Simulation summary

interstitial H near the interface of amorphous La2O3 on amorphous SiO2, 4.0 Å into the amorphous La2O3 from interface 1, bonded to 1 La + 1 O at charge +1, bonded to 3 La at charge -1; HSE06 hybrid DFT (remark: one site in one model; includes a wider rearrangement of the stack; this method missed its lab check); thermodynamic charge-state transition energy (+1/-1) measured from the valence band top of amorphous La₂O₃: 3.36 eV; (+1/-1) charge transition level below the CBM of amorphous La₂O₃: 1.36 eV; thermodynamic charge-state transition energy (+1/-1) measured from the valence band top of amorphous SiO₂: 5.48 eV; (+1/-1) charge transition level below the CBM of amorphous SiO₂: 1.99 eV